First-principles data

At the DFT-PBEsol level, the (101) surface of BaB5O4 (Pmn21) (remark: may be polar) shows a surface energy γ of 1.6 J/m².